{"formula": "Pd₃CoMoP₅", "sg": "P2₁, No. 4", "xc": "a learned potential, harmonic, on a structure that the potential relaxed and DFT didn't", "lowest optical phonon at Γ (negative if imaginary) by a learned potential [cm⁻¹]": 22, "highest phonon at Γ without the LO shift by a learned potential [cm⁻¹]": 489, "lowest phonon among the waves that double the cell (negative if imaginary) by a learned potential [cm⁻¹]": 14, "most imaginary phonon (negative, or 0 if there is none) by a learned potential [cm⁻¹]": 0, "top of the phonon spectrum by a learned potential [cm⁻¹]": 490, "mean phonon frequency by a learned potential [cm⁻¹]": 246}
{"formula": "Nb₂InBaN₅", "sg": "Pna2₁, No. 33", "xc": "PET-MAD, harmonic, on a structure that the potential relaxed and DFT didn't", "lowest optical phonon at Γ (negative if imaginary) by a learned potential [cm⁻¹]": 33, "highest phonon at Γ without the LO shift by a learned potential [cm⁻¹]": 939, "lowest phonon among the waves that double the cell (negative if imaginary) by a learned potential [cm⁻¹]": -8, "top of the phonon spectrum by a learned potential [cm⁻¹]": 939}
{"formula": "PtSiO₄", "sg": "P-3, No. 147", "xc": "PET-MAD, harmonic, on a structure that the potential relaxed and DFT didn't", "lowest optical phonon at Γ (negative if imaginary) by a learned potential [cm⁻¹]": -17, "highest phonon at Γ without the LO shift by a learned potential [cm⁻¹]": 1257, "lowest phonon among the waves that double the cell (negative if imaginary) by a learned potential [cm⁻¹]": -17, "most imaginary phonon (negative, or 0 if there is none) by a learned potential [cm⁻¹]": -17, "top of the phonon spectrum by a learned potential [cm⁻¹]": 1257}
{"formula": "GaLaCa₂S₅", "sg": "Pnma, No. 62", "xc": "PET-MAD, harmonic, on a structure that the potential relaxed and DFT didn't", "lowest optical phonon at Γ (negative if imaginary) by a learned potential [cm⁻¹]": 38, "highest phonon at Γ without the LO shift by a learned potential [cm⁻¹]": 390, "lowest phonon among the waves that double the cell (negative if imaginary) by a learned potential [cm⁻¹]": 22, "most imaginary phonon (negative, or 0 if there is none) by a learned potential [cm⁻¹]": 0, "top of the phonon spectrum by a learned potential [cm⁻¹]": 390, "mean phonon frequency by a learned potential [cm⁻¹]": 190}
{"formula": "GeMoO₅", "sg": "Ima2, No. 46", "xc": "a learned potential, harmonic, on a structure that the potential relaxed and DFT didn't", "lowest optical phonon at Γ (negative if imaginary) by a learned potential [cm⁻¹]": -25, "highest phonon at Γ without the LO shift by a learned potential [cm⁻¹]": 1037, "lowest phonon among the waves that double the cell (negative if imaginary) by a learned potential [cm⁻¹]": -28, "most imaginary phonon (negative, or 0 if there is none) by a learned potential [cm⁻¹]": -28, "top of the phonon spectrum by a learned potential [cm⁻¹]": 1037}
{"formula": "IrMg₃O₅", "sg": "Pmn2₁, No. 31", "xc": "PET-OMat, harmonic, on a structure that the potential relaxed and DFT didn't", "lowest optical phonon at Γ (negative if imaginary) by a learned potential [cm⁻¹]": 23, "highest phonon at Γ without the LO shift by a learned potential [cm⁻¹]": 741, "lowest phonon among the waves that double the cell (negative if imaginary) by a learned potential [cm⁻¹]": 9, "most imaginary phonon (negative, or 0 if there is none) by a learned potential [cm⁻¹]": 0, "top of the phonon spectrum by a learned potential [cm⁻¹]": 741, "mean phonon frequency by a learned potential [cm⁻¹]": 380}
{"formula": "Au₃RhSb₂", "sg": "P2₁/c, No. 14", "xc": "PET-MAD, harmonic, on a structure that the potential relaxed and DFT didn't", "lowest optical phonon at Γ (negative if imaginary) by a learned potential [cm⁻¹]": 6, "highest phonon at Γ without the LO shift by a learned potential [cm⁻¹]": 226, "lowest phonon among the waves that double the cell (negative if imaginary) by a learned potential [cm⁻¹]": 6, "most imaginary phonon (negative, or 0 if there is none) by a learned potential [cm⁻¹]": 0, "top of the phonon spectrum by a learned potential [cm⁻¹]": 226, "mean phonon frequency by a learned potential [cm⁻¹]": 112}
{"formula": "Mo₂Sr₂O₅", "sg": "Cmcm, No. 63", "xc": "PET-MAD, harmonic, on a structure that the potential relaxed and DFT didn't", "lowest optical phonon at Γ (negative if imaginary) by a learned potential [cm⁻¹]": 17, "highest phonon at Γ without the LO shift by a learned potential [cm⁻¹]": 631, "lowest phonon among the waves that double the cell (negative if imaginary) by a learned potential [cm⁻¹]": -67, "most imaginary phonon (negative, or 0 if there is none) by a learned potential [cm⁻¹]": -67, "top of the phonon spectrum by a learned potential [cm⁻¹]": 664}
{"formula": "WFeBa₃N₅", "sg": "C2/m, No. 12", "xc": "PET-OMat, harmonic, on a structure that the potential relaxed and DFT didn't", "lowest optical phonon at Γ (negative if imaginary) by a learned potential [cm⁻¹]": 39, "highest phonon at Γ without the LO shift by a learned potential [cm⁻¹]": 873, "lowest phonon among the waves that double the cell (negative if imaginary) by a learned potential [cm⁻¹]": 20, "most imaginary phonon (negative, or 0 if there is none) by a learned potential [cm⁻¹]": 0, "top of the phonon spectrum by a learned potential [cm⁻¹]": 876, "mean phonon frequency by a learned potential [cm⁻¹]": 277}
{"formula": "BaHfAg4", "sg": "Pmma", "xc": "PET-MAD, harmonic, on a structure that the potential relaxed and DFT didn't", "lowest optical phonon at Γ (negative if imaginary) by a learned potential [cm⁻¹]": -3, "highest phonon at Γ without the LO shift by a learned potential [cm⁻¹]": 178, "lowest phonon among the waves that double the cell (negative if imaginary) by a learned potential [cm⁻¹]": -16, "most imaginary phonon (negative, or 0 if there is none) by a learned potential [cm⁻¹]": -16, "top of the phonon spectrum by a learned potential [cm⁻¹]": 178}
{"formula": "Cu₃BaSbO₅", "sg": "P222₁, No. 17", "xc": "PET-MAD, harmonic, on a structure that the potential relaxed and DFT didn't", "lowest optical phonon at Γ (negative if imaginary) by a learned potential [cm⁻¹]": 26, "highest phonon at Γ without the LO shift by a learned potential [cm⁻¹]": 738, "lowest phonon among the waves that double the cell (negative if imaginary) by a learned potential [cm⁻¹]": 3, "most imaginary phonon (negative, or 0 if there is none) by a learned potential [cm⁻¹]": 0, "top of the phonon spectrum by a learned potential [cm⁻¹]": 748, "mean phonon frequency by a learned potential [cm⁻¹]": 298}
{"formula": "Sc₃Li₂P₃S", "sg": "P3m1, No. 156", "xc": "a learned potential, harmonic, on a structure that the potential relaxed and DFT didn't", "lowest optical phonon at Γ (negative if imaginary) by a learned potential [cm⁻¹]": 39, "highest phonon at Γ without the LO shift by a learned potential [cm⁻¹]": 474, "lowest phonon among the waves that double the cell (negative if imaginary) by a learned potential [cm⁻¹]": 18, "most imaginary phonon (negative, or 0 if there is none) by a learned potential [cm⁻¹]": 0, "top of the phonon spectrum by a learned potential [cm⁻¹]": 546, "mean phonon frequency by a learned potential [cm⁻¹]": 274}
{"formula": "MgSc2S4", "sg": "C2/m", "xc": "a learned potential, harmonic, on a structure that the potential relaxed and DFT didn't", "lowest optical phonon at Γ (negative if imaginary) by a learned potential [cm⁻¹]": 70, "highest phonon at Γ without the LO shift by a learned potential [cm⁻¹]": 388, "lowest phonon among the waves that double the cell (negative if imaginary) by a learned potential [cm⁻¹]": 42, "most imaginary phonon (negative, or 0 if there is none) by a learned potential [cm⁻¹]": 0, "top of the phonon spectrum by a learned potential [cm⁻¹]": 440, "mean phonon frequency by a learned potential [cm⁻¹]": 237}
{"formula": "Ga3TiO6", "sg": "C2/m", "xc": "PET-MAD, harmonic, on a structure that the potential relaxed and DFT didn't", "lowest optical phonon at Γ (negative if imaginary) by a learned potential [cm⁻¹]": 48, "highest phonon at Γ without the LO shift by a learned potential [cm⁻¹]": 790, "lowest phonon among the waves that double the cell (negative if imaginary) by a learned potential [cm⁻¹]": 27, "most imaginary phonon (negative, or 0 if there is none) by a learned potential [cm⁻¹]": 0, "top of the phonon spectrum by a learned potential [cm⁻¹]": 810, "mean phonon frequency by a learned potential [cm⁻¹]": 374}
{"formula": "Ti₂AlAgO₆", "sg": "C2/m, No. 12", "xc": "PET-MAD, harmonic, on a structure that the potential relaxed and DFT didn't", "lowest optical phonon at Γ (negative if imaginary) by a learned potential [cm⁻¹]": 51, "highest phonon at Γ without the LO shift by a learned potential [cm⁻¹]": 822, "lowest phonon among the waves that double the cell (negative if imaginary) by a learned potential [cm⁻¹]": 41, "most imaginary phonon (negative, or 0 if there is none) by a learned potential [cm⁻¹]": 0, "top of the phonon spectrum by a learned potential [cm⁻¹]": 873, "mean phonon frequency by a learned potential [cm⁻¹]": 374}
{"formula": "Al₂Te₂S", "sg": "Cc, No. 9", "xc": "PET-MAD, harmonic, on a structure that the potential relaxed and DFT didn't", "lowest optical phonon at Γ (negative if imaginary) by a learned potential [cm⁻¹]": 49, "highest phonon at Γ without the LO shift by a learned potential [cm⁻¹]": 439, "lowest phonon among the waves that double the cell (negative if imaginary) by a learned potential [cm⁻¹]": 25, "most imaginary phonon (negative, or 0 if there is none) by a learned potential [cm⁻¹]": 0, "top of the phonon spectrum by a learned potential [cm⁻¹]": 445, "mean phonon frequency by a learned potential [cm⁻¹]": 208}